FeAl (R-3m) was studied in PBEsol+DMFT (remark: not the ground state), where its largest lasting moment of a d shell in the paramagnet equals 1.500 μB, its largest instantaneous moment of a d shell equals 2.158 μB and its mass enhancement of the quasiparticles equals 3.726. Within r²SCAN, tetragonal Fe2PtAl3 (P4/mmm) is found to have a density of 8.707 g/cm³, a mean distance to the nearest neighbour of 2.475 Å, a lattice constant a of 2.911 Å, a lattice constant c of 8.727 Å and a mean distance from the Pt site to its 14 nearest neighbours of 2.769 Å.